compound  case  theory  remark  quadrupole coupling C_Q of ¹⁷O [MHz]
a-InGaZnO$_4$ cooled at a rate of 270 × 10¹² K/s  O atom (bonded to 1 In, 1 Ga and 1 Zn at 1.80 to 2.13 Å), defect-free, quenched sample 6  r2SCAN with semicore states  such values missed their lab check; a learned potential made the glass  4.36